crystal, case, theory, remark, "Pt 4f7/2 core-level binding energy (CLBE, Fermi-level reference, aligned to one measured peak) [eV]", platinum 4f7/2 core-electron binding energy shift (ΔCEBE) from the same level in the substrate [eV]
clean Pt(111), "surface Pt atom (bonded to 9 Pt, and to Al of the adsorbate; level with the adsorbate-free surface's top heavy atom; one of 3 alike) beside reacted AlEt3 (split into C2H5Al (on Pt) and 2 × C2H5 (on Pt)), at a coverage of 0.94/nm²", RPBE ΔSCF on r²SCAN+rVV10 geometries, "its lab check passed, but had no case like this; other products may be lower", 71.07, 0.01